* BaRhSi [P4/nmm]: r²SCAN density 5.19 g/cm³